Relaxed structures from a DFT study of the etch step (*Ge)2GeBr2 + HBr(g) → (*Ge)GeBr3 + *GeH (HBr breaking the Ge-Ge back bond; once the site has reacted with 1 Br2) on Ge(111), with one Br on each top Ge atom

They can include metastable forms and reference structures, such as a clean host or a free molecule. Learned potentials proposed many of the starting structures, and made any amorphous part.

A slab (Br12Ge54H10), relaxed in r2SCAN+rVV10 with the first 27 atoms held:
76
Lattice="11.9997 0 0 -5.9999 10.3921 0 0 0 30" pbc="T T F"
H 0 0 6
H 4 0 6
H 8 0 6
H -2 3.464 6
H 2 3.464 6
H 6 3.464 6
H -4 6.928 6
H 0 6.928 6
H 4 6.928 6
Ge 0 0 7.541
Ge 4 0 7.541
Ge 8 0 7.541
Ge -2 3.464 7.541
Ge 2 3.464 7.541
Ge 6 3.464 7.541
Ge -4 6.928 7.541
Ge 0 6.928 7.541
Ge 4 6.928 7.541
Ge 0 2.309 8.358
Ge 4 2.309 8.358
Ge 8 2.309 8.358
Ge -2 5.773 8.358
Ge 2 5.773 8.358
Ge 6 5.773 8.358
Ge -4 9.237 8.358
Ge 0 9.237 8.358
Ge 4 9.237 8.358
Ge 0.021 2.264 10.787
Ge 4.037 2.289 10.782
Ge 7.98 2.365 10.787
Ge 1.98 5.719 10.781
Ge -2.008 5.766 10.805
Ge -4 9.24 10.785
Ge -0.031 9.214 10.8
Ge 4.018 9.254 10.757
Ge 6.02 5.916 10.897
Ge 9.959 1.165 11.528
Ge 4.032 4.613 11.541
Ge 2.017 8.05 11.488
Ge 2.055 1.137 11.623
Ge 6.04 1.135 11.612
Ge -0.02 4.567 11.608
Ge 7.99 4.655 11.691
Ge -2.024 8.056 11.677
Ge 5.993 8.296 11.838
Ge 10.142 0.877 13.921
Ge 3.88 4.181 13.931
Ge 1.756 7.975 13.891
Ge 1.89 0.776 14.057
Ge 6.03 1.024 14.065
Ge -0.055 4.445 14.056
Ge 8.03 4.601 14.169
Ge -2.115 7.926 14.159
Ge 5.968 9.547 14.178
Ge 1.84 3.111 14.824
Ge 10.001 3.187 14.827
Ge 6.037 3.367 14.841
Br 3.685 6.531 14.798
Ge 2.109 10.238 14.78
Ge -0.084 6.734 14.892
Ge -1.953 10.25 14.852
Ge 7.942 6.856 15.315
Ge 5.906 8.203 16.321
Br 10.26 2.996 17.117
Br 2.118 3.312 17.111
Br 0.584 6.846 17.103
Br 2.432 10.094 17.063
Br -1.475 10.383 17.124
Br 6.096 3.627 17.158
Br -2.953 6.433 17.328
Br -4.986 10.045 17.349
Ge 4.142 6.491 18.652
H 4.246 3.135 19.304
Br 6.15 6.94 19.818
Br 2.608 7.713 20.002
Br 3.677 3.963 20.318

A slab (Br12Ge54H10), relaxed in r2SCAN+rVV10 with the first 27 atoms held:
76
Lattice="11.9997 0 0 -5.9999 10.3921 0 0 0 30" pbc="T T F"
H 0 0 6
H 4 0 6
H 8 0 6
H -2 3.464 6
H 2 3.464 6
H 6 3.464 6
H -4 6.928 6
H 0 6.928 6
H 4 6.928 6
Ge 0 0 7.541
Ge 4 0 7.541
Ge 8 0 7.541
Ge -2 3.464 7.541
Ge 2 3.464 7.541
Ge 6 3.464 7.541
Ge -4 6.928 7.541
Ge 0 6.928 7.541
Ge 4 6.928 7.541
Ge 0 2.309 8.358
Ge 4 2.309 8.358
Ge 8 2.309 8.358
Ge -2 5.773 8.358
Ge 2 5.773 8.358
Ge 6 5.773 8.358
Ge -4 9.237 8.358
Ge 0 9.237 8.358
Ge 4 9.237 8.358
Ge 0.006 2.306 10.796
Ge 4.002 2.325 10.807
Ge 8.014 2.303 10.793
Ge -1.987 5.764 10.792
Ge 2.024 5.769 10.796
Ge 6.017 5.763 10.772
Ge -4.013 9.228 10.808
Ge -0.003 9.239 10.789
Ge 4.016 9.219 10.796
Ge 10.009 1.136 11.617
Ge 2.006 1.151 11.631
Ge 6 1.161 11.607
Ge 0.02 4.62 11.616
Ge 8.018 4.608 11.615
Ge -2.005 8.08 11.607
Ge 1.994 8.086 11.601
Ge 4.035 4.644 11.659
Ge 5.995 8.04 11.659
Ge 1.859 8.164 14.03
Ge 10.023 1.096 14.065
Ge 1.968 1.173 14.082
Ge 5.945 1.215 14.05
Ge 0.063 4.629 14.065
Ge 8.109 4.556 14.064
Ge 4.202 4.983 14.099
Ge 5.787 7.726 14.099
Ge -2.079 8.101 14.05
H 3.079 7.46 14.627
Ge 7.947 0.063 14.835
Ge 6.034 3.53 14.825
Ge 2.158 3.619 14.831
Ge -0.081 6.942 14.835
Ge 7.96 6.865 14.824
Ge 5.945 10.178 14.832
Ge 3.968 0.019 14.852
Ge -1.894 3.403 14.854
Br 6.069 3.419 17.137
Br 2.052 3.495 17.14
Br -3.926 6.891 17.137
Br 0.053 6.928 17.141
Br 2.026 10.347 17.142
Br 5.999 10.33 17.141
Br -1.938 3.428 17.162
Br 4.154 6.84 17.179
Br -1.971 10.375 17.16
Ge 4.109 6.865 19.474
Br 2.239 7.953 20.19
Br 4.088 4.725 20.254
Br 5.958 7.94 20.255

A slab (Br12Ge54H10), relaxed in r2SCAN+rVV10 with the first 27 atoms held:
76
Lattice="11.9997 0 0 -5.9999 10.3921 0 0 0 30" pbc="T T F"
H 0 0 6
H 4 0 6
H 8 0 6
H -2 3.464 6
H 2 3.464 6
H 6 3.464 6
H -4 6.928 6
H 0 6.928 6
H 4 6.928 6
Ge 0 0 7.541
Ge 4 0 7.541
Ge 8 0 7.541
Ge -2 3.464 7.541
Ge 2 3.464 7.541
Ge 6 3.464 7.541
Ge -4 6.928 7.541
Ge 0 6.928 7.541
Ge 4 6.928 7.541
Ge 0 2.309 8.358
Ge 4 2.309 8.358
Ge 8 2.309 8.358
Ge -2 5.773 8.358
Ge 2 5.773 8.358
Ge 6 5.773 8.358
Ge -4 9.237 8.358
Ge 0 9.237 8.358
Ge 4 9.237 8.358
Ge -0.003 2.305 10.792
Ge 4.012 2.315 10.805
Ge 8.004 2.306 10.796
Ge -2.005 5.767 10.793
Ge 1.992 5.772 10.778
Ge 5.981 5.768 10.795
Ge -3.99 9.237 10.787
Ge 0.021 9.225 10.804
Ge 3.987 9.216 10.796
Ge 6.007 1.149 11.633
Ge 10.003 1.136 11.611
Ge 2.008 1.161 11.611
Ge -0.007 4.612 11.618
Ge 7.988 4.62 11.616
Ge -1.988 8.084 11.612
Ge 6.011 8.088 11.599
Ge 3.973 4.638 11.662
Ge 2.009 8.05 11.678
Ge 6.129 8.127 14.029
Ge 10.007 1.098 14.058
Ge 2.063 1.192 14.054
Ge 6.062 1.164 14.083
Ge -0.079 4.578 14.068
Ge 7.966 4.624 14.065
Ge 3.854 4.912 14.106
Ge 2.256 7.761 14.123
Ge -1.922 8.097 14.056
H 4.894 7.397 14.576
Ge 0.055 0.032 14.84
Ge 1.976 3.515 14.838
Ge 5.886 3.589 14.838
Ge -3.915 6.938 14.836
Ge 0.067 6.898 14.817
Ge 2.077 10.205 14.836
Ge 4.052 0.018 14.851
Ge 9.926 3.405 14.856
Br 1.959 3.428 17.148
Br 5.974 3.481 17.147
Br -0.033 6.897 17.134
Br 7.968 6.919 17.144
Br 2.029 10.345 17.143
Br 5.992 10.351 17.149
Br 9.966 3.429 17.164
Br 3.911 6.858 17.205
Br -1.996 10.382 17.159
Ge 3.963 6.874 19.497
Br 5.862 5.85 20.23
Br 3.935 9.026 20.245
Br 2.14 5.767 20.296
